Computed values

formula	space group	case	functional	remark	result
a-In-Zn-O (cation ratio In:Zn = 1:2)	-	O atom (bonded to 1 In and 3 Zn; 2.97 Å from the defect) at an O vacancy holding one H (charge +1; as H on metal; the missing O was bonded to 2 In and 2 Zn; nearest metals Zn at 1.9 Å, In at 2.3 Å, Zn at 2.6 Å, In at 2.7 Å and Zn at 3.1 Å)	LAK on r2SCAN geometries	such values missed their lab check; a learned potential made the glass; the sign means little, as η is near 1	oxygen-17 quadrupolar coupling C_Q 1.99 MHz
bare ZrN(100) surface	-	ordered monolayer of the carboxylic acid C7H6O2 (R-COOH → RCOO* + ½ H2, R = phenyl), 3.82 × 10¹⁴ molecules/cm², 2 per cell	rev-vdW-DF2	this kind of calculation missed its lab check	SAM thickness (uncoated surface's top atom to molecules' top atom, H atoms excluded) 7.0 angstrom
amorphous 2:1:3 indium-gallium-zinc oxide	-	Zn atom (bonded to 5 O; 3.46 Å from the defect) at an O vacancy (charge 0; the missing O was bonded to 2 In and 1 Zn; nearest metals Zn at 1.3 Å, In at 2.1 Å, In at 2.2 Å, Ga at 2.9 Å and Ga at 3.0 Å)	r2SCAN	such values missed their lab check; a learned potential made the glass	zinc-67 quadrupolar coupling C_Q 17.0 MHz; asymmetry ηQ of the quadrupole coupling tensor 0.65
bare Al(111) surface	-	O atom (in CO; bonded to C) of reacted CO2 (split into O (on Al) and CO (on Al)), surface coverage 0.91 nm⁻²	r2SCAN ΔSCF on r2SCAN+rVV10 geometries	not checked against measurements; other products may be lower	BE(O 1s) + Φ(adsorbate-free surface) − BE(O 1s, O bonded to C in CO₂ gas) -4.73 eV; O 1s BE shift, initial-state part (adsorbate-free surface WF added, reference: O bonded to C in gas-phase CO₂) 0.41 eV; O 1s BE shift due to final-state effects, referenced to O bound to C in CO₂ vapor (WF of the adsorbate-free surface added to the BE) -5.14 eV
plasma-free ALD of Ru metal on Ru(0001) by successive pulses of Ru(CO)₅, HI and H₂	-	doses: 10 Pa for 2 s then 100 Pa for 10 s then 100 Pa for 10 s, with 5 s purges	a mean-field microkinetic model on rev-vdW-DF2 (worse than guessing on published processes)	this model missed its lab check; the model has no sink for the precursor's carbon, so any that stays limits growth; unlimited, CVD-like growth from an endless supply of gas, with solid C favoured	net growth per cycle (GPC) of Ru at 200 °C 1500 atoms/nm²
rearranged form of amorphous Al2O3 with OH, then modified (added HF: 0.9 per nm²)	-	recoil ejection of F from the surface, kick along the outward normal to the F atom, which has 1 F-Al bond to the surface and lies 0.72 Å below the highest atom, 1.11 nm² cell at 0 K	r2SCAN	a learned potential made the glass	pre-recoil F–Al bond distance between the kicked species and the surface 1.66 angstrom; pre-recoil Bader charge QB of the F that receives the kick -0.86 e; average net atomic charge (Bader) per Al atom bonded to it before the recoil is applied 2.48 e
second intermediate in the aqueous cleavage of the Si-Si bond of SiHF2-SiH3 (a cluster model of silicon) by HF2⁻ with NH4⁺	-	3 further explicit waters, etchant at 1 mol/L, its parts already together, associative path; at this point: adduct	ωB97M-V/SMD//B3LYP-D4	-	Si–Si(leaving group) Wiberg bond index 0.82; IAO partial charge of the central Si 1.40 e; IAO partial charge of the leaving silicon atom 0.21 e
reactant complex (RC) of the protolysis SiCl₂(OH)₂(g) + H₂O(g) → SiCl(OH)₃(g) + HCl(g)	-	spin singlet	ωB97X-D3(BJ)	-	molar entropy at 298 K and 1 bar referenced to the isolated reactants -130.3 J/(mol K); Hirshfeld fragment charge (first reactant) -0.07 e
the aqueous oxidation of the Ge-Ge bond of GeH(GeH3)(OH)-GeH3 (a cluster model of germanium) by H2O2 with F⁻	-	3 further explicit waters, etchant at 1 mol/L, its parts already together, one-step oxidation	ωB97M-V/SMD//B3LYP-D4	this method missed its lab check; ωB97M-V's barriers for Ge and SiGe are far above those from measured etch rates	gas-phase electronic term ΔE‡_gas of the Gibbs energy of activation at 25 °C 11.9 kJ/mol; implicit solvation contribution to the free energy barrier at 25 °C 84.3 kJ/mol; zero-point component ΔE_ZPE of the Gibbs activation energy at 25 °C -3.1 kJ/mol; thermal enthalpy component of the free energy barrier at 25 °C -0.5 kJ/mol; entropic contribution (−TΔS‡) to the Gibbs free energy of activation at 25 °C 56.2 kJ/mol
ordered Hf₀.₅Zr₀.₅O₂	Pc	Mn substitutional on Hf (Mn_Hf), polar orthorhombic phase, Hf and Zr in alternate (001) planes, charge -2, spin 5/2, about C1 symmetry, nucleus: Mn with 6 O at 2.09 to 2.34 Å, part of the defect and with the most spin	HSE06	-	local spin population from Voronoi analysis 4.668 electrons; site-projected net spin of s character (PAW sphere) 0.020 electrons; p-projected spin magnetization within the atom's PAW sphere 0.020 electrons; d contribution to the site's PAW-sphere spin magnetisation 4.548 electrons
CuAu-ordered GaAlAs2	P-4m2	Sr on Al's site, an ordered alloy	r2SCAN with HSE06 band edges	a further charge may be stable; this method missed its lab check	maximum stable charge state 0.00 e; lowest stable defect charge state -1 e
aminated monoclinic HfO2(001), with 3.8 bridging NH2 and 3.8 bridging OH per nm²	-	N atom (bonded to 3 H, and to Hf of the surface; donating an H bond to O) of intact adsorbed NH3, coverage 0.95 per nm²	r2SCAN+rVV10	the surface is metastable, as it has a lower form	smallest bonded N–H distance 1.01 angstrom; maximum bond distance r_max(N–H) 1.02 angstrom; d(N–Hf_surf) 2.42 angstrom; H-to-acceptor separation in the H bond donated to oxygen 2.20 angstrom; height h above the top non-H atom of the adsorbate-free slab 0.9 angstrom
amorphous Ga-Zn oxide (Ga:Zn = 1:5)	-	Ga atom (neighbours O at 1.84, 1.85 and 1.86 Å; H at 1.62 Å; nearest metal Zn at 3.01 Å; 1.62 Å from the defect) at an O vacancy holding one H (charge +1; as H on metal; the missing O was bonded to 2 Ga and 1 Zn; nearest metals Ga at 1.7 Å, Zn at 2.0 Å, Ga at 2.9 Å, Zn at 3.1 Å and Ga at 3.4 Å)	HSE06 ΔSCF on r2SCAN geometries	not checked against measurements; a learned potential made the glass; without the cell's charged background, about 0.2 eV higher per unit of positive charge	Ga 2p XPS binding energy shift vs. the mean over Ga atoms in the defect-free film 0.47 eV
InGaZnO₄ (amorphous, low density, 4.75 g/cm³)	-	O atom (neighbours Ga at 1.90 Å (which has 4 O), In at 2.02 Å (4 O), In at 2.07 Å (5 O)), undefected host, quenched structure no. 8, broadening width 1 eV, energies corrected to reproduce the experimental peak in ZnO	r2SCAN with a full core hole	such values missed their lab check; a learned potential made the glass	photon energy at which the O K-edge absorption cross section first reaches 0.25 Mb 531.84 eV; center of mass of the O K-edge XAS spectrum between 528 and 548 eV 538.69 eV; O K-edge XAS peak position (1st of 4 peaks) 533.3 eV; O K-edge absorption peak energy (2nd of 4 peaks) 536.5 eV; O K-edge XAS peak energy E_peak (3rd of 4) 542.2 eV; energy position of peak 4 of 4 in the O K-edge X-ray absorption near-edge structure 544.7 eV
Ta₄N₅	I4/m	Mn substitutional on N (Mn_N), most favorable crystallographically distinct site, rich conditions limited only by the pure elements or spontaneous vacancies, no other intermetallics or compounds included	r2SCAN	not checked against measurements	heat of solution of bulk manganese at the Ta-rich limit 0.70 eV; heat of solution of bulk manganese at the N-rich limit 2.27 eV
Si dangling bond (backed by two Si and one O) with added O near the interface of HfO2/SiO2 on Si(001)	-	0.6 Å deep in Si, interface 1, top SiO₂/Si(001) interface	HSE06	one site in one model; one charge is only metastable; a lower structure may be missing; the passivant also bonds to other atoms; the defect moves or rebonds away from this site; this method missed its lab check	ε(+1/0) − E_VBM, Si 1.92 eV
amorphous In-Ga-Zn oxide (In:Ga:Zn = 2:3:1)	-	In atom (neighbours O at 2.08, 2.14, 2.16, 2.21, 2.41 and 2.43 Å; nearest metal Ga at 3.08 Å; 5.07 Å from the defect) at an O vacancy with one H 3.4 Å away (charge 0; as H on metal; the missing O was bonded to 2 In and 2 Ga; the metals nearest to the vacant site are In at 2.2 Å, In at 2.3 Å, Zn at 2.4 Å, In at 2.7 Å and Ga at 3.2 Å)	r2SCAN	a learned potential made the glass; this form is never the stable one in HSE06	spin-up minus spin-down s-electron count in the atomic PAW sphere 0.003 electrons; p-projected spin density integrated over the atomic PAW sphere 0.001 electrons; net spin of d character in the atom's projector augmented-wave sphere 0.000 electrons
A-type La₂O₃	-	Cr substitutional on La (Cr_La), charge 0, spin 3/2, about Cs symmetry, nucleus: Cr with 4 O at 1.86 to 1.94 Å, part of the defect and with the most spin	HSE06	-	local spin population from Voronoi analysis 2.792 electrons; site-projected net spin of s character (PAW sphere) 0.023 electrons; p-projected spin magnetization within the atom's PAW sphere 0.025 electrons; d contribution to the site's PAW-sphere spin magnetisation 2.725 electrons
overall reaction MoCl₄(g) + 2 BH₃(g) → Mo(s) + 2 BHCl₂(g) + 2 H₂(g)	-	-	rev-vdW-DF2	this method missed its lab check, putting depositions too far uphill	electronic reaction energy ΔEr -3.10 eV; ΔG_rxn (200 °C, each gas at 1 bar) -3.57 eV; ΔG_rxn (300 °C, each gas at 1 bar) -3.65 eV; ΔG_rxn (400 °C, each gas at 1 bar) -3.73 eV
gas-phase ion-pair formation e⁻ + Co(acac)(C4H6) → Co(C4H6)⁺ + acac⁻ + e⁻	-	acac: acetylacetonato, ligand: butadiene	PBE0-D3(BJ)//ωB97X-D3(BJ)	not checked against measurements	thermodynamic threshold energy at 0 K 7.98 eV
Nb in place of one Rh atom 4.0 Å below the Rh(110) surface	-	-	r2SCAN+rVV10 on rescaled rev-vdW-DF2 geometries	the same calculation in rev-vdW-DF2 missed its lab check on pure metals	formation energy of substitutional Nb on the Rh site (referenced to the elemental solids) -2.15 eV; E_seg (vs. equivalent site 5.2 Å deep, negative when this site is preferred) -0.12 eV
GaP (F-43m) with Ge on 3.12% of the P sites (7.7×10²⁰ cm⁻³)	-	periodic array of neutral dopants, at the undoped r2SCAN lattice, no spin-orbit coupling	TASK on r2SCAN geometries	not checked against measurements	doping-induced shift of the lowest sublevel of the split valence band edge -0.623 eV; Bloch spectral weight of the lowest level of the split VBM 13 %; change in energy with doping of the next-to-lowest level arising from valence band edge splitting 0.219 eV; spectral weight of the second-lowest sublevel of the split valence band edge 85 %
originally bare β-Si₃N₄(101̄0) where 2 N were replaced by 3 O at 3.0 per nm²	-	recoil ejection of SiO from the surface, E_kick = 13.9 eV away from the surface along its normal, on SiO as a whole incl. bridging ligands, single run, 2 Si-N, 1 Si-O and 1 O-Si anchoring bonds, Si 0.88 Å below the topmost atom, 1.32 nm² cell, 0 K	r2SCAN molecular dynamics	-	potential energy change at 118.66 fs 10.67 eV
parallel WS₂ bilayer whose stacking order changes from AbA BcB to AbA CaC as one layer slides over the other	-	under -4% biaxial strain, stacking listed bottom to top, anions in uppercase	rev-vdW-DF2	not checked against measurements	τ_max for interlayer sliding 464 MPa
W diffusion along the coincidence interface of Ru(0001) with Ti(0001)	-	matched at 16:13 surface cells, rotated by 13.9°, Ti strained by 2.2% and 2.2%	r2SCAN	this method missed its lab check; an idealized interface; metastable, as the host can rebuild around the defect	relative stability of the W_Ru–V_Ru pair (energy above the most stable W state there) 1.96 eV; ΔE_int for W (interstitial or interstitialcy, relative to the most stable W state there) 0.30 eV
amorphous In-Ga-Zn oxide (In:Ga:Zn = 3:2:1)	-	In atom (bonded to 5 O; 3.62 Å from the defect) at an O vacancy with one H 2.9 Å away (charge -1; as H on metal; the missing O was bonded to 1 In, 1 Ga and 2 Zn; the metals nearest to the vacant site are Ga at 1.7 Å, In at 1.9 Å, Zn at 2.2 Å, Zn at 2.3 Å and In at 3.6 Å)	LAK on r2SCAN geometries	such values missed their lab check, which had only other elements; a learned potential made the glass; it may ionize in a larger cell; metals trap two of the electrons, and in HSE06 such forms are almost never as stable as charge +1	¹¹⁵In quadrupolar coupling constant C_Q -196 MHz
amorphous SiO2 with 2.1 OSiMe3 and 2.1 OH per nm²	-	etch step (*O)3Si(OH) + HF(g) + NH3(g) → (*O)3SiF + H2O(g) + NH3(g) (HF replacing OH, with NH3 as the proton's relay), at the Si that starts bonded to O at 1.60, O at 1.61, O at 1.62 and O at 1.65 Å, whose 1.62 Å bond breaks, 1.45 nm² cell	transition-state theory on rev-vdW-DF2//r2SCAN+rVV10	r2SCAN+rVV10 missed its lab check on barriers; a proton is already shared or passed in the adsorbed state; one patch of a glass that a learned potential made; one site of one small amorphous model; the products lie above the transition state	log₁₀[k(25 °C)/s⁻¹] for reaction from the adsorbed complex -5.4; log₁₀[k(250 °C)/s⁻¹] for reaction from the adsorbed complex 2.4; log₁₀[k(600 °C)/s⁻¹] for reaction from the adsorbed complex 6.5
an extra Zn atom in amorphous La2O3	-	charge +2, Fermi level at mid-gap, mean over cells' lowest sites	HSE06 on r2SCAN geometries	not checked against measurements; a learned potential made the glass; the glass settled further in some cells	solution energy (atomic Zn reference) -1.95 eV
the reaction H2O2* → 2 OH* on Ir(111) precovered with 2.9 CH2CHCH2 per nm²	-	1.03 nm² cell	r2SCAN+rVV10//rev-vdW-DF2	the same calculation in rev-vdW-DF2 missed its lab check on clean surfaces' barriers; it binds differently on the clean surface	ETS(covered) − ETS(clean), both relative to the gas phase 0.08 eV
ordered In₀.₅Al₀.₅P	P4̄m2	I substitutional on P (I_P)	HSE06	-	(2+/0) level relative to the valence band maximum 1.81 eV; (2+/0) level's depth below the conduction band minimum 0.46 eV
a-In-Zn-O (cation ratio In:Zn = 5:1)	-	In atom (neighbours O at 2.04, 2.08, 2.32, 2.38 and 2.52 Å; H at 1.87 Å; nearest metal In at 3.09 Å; 1.87 Å from the defect) at interstitial H (charge -1; as H on metal; nearest metals In at 1.9 Å, In at 1.9 Å, In at 2.3 Å, In at 3.0 Å and Zn at 3.6 Å)	LAK ΔSCF on r2SCAN geometries	not checked against measurements; a learned potential made the glass; usually not the lowest form at this charge; without the cell's charged background, about 0.2 eV higher per unit of positive charge	In 3d XPS binding energy shift vs. the mean over In atoms in the defect-free film -0.32 eV
gas-phase reaction WHCl₄ + H₂ → WH₂Cl₃ + HCl	-	-	ωB97M-V//ωB97X-D3(BJ) (ωB97X-V for some structures)	this method missed its lab check on activation energies; strong spin-orbit coupling is left out	doublet TS enthalpy relative to isolated reactants (T = 298 K) 88.2 kJ/mol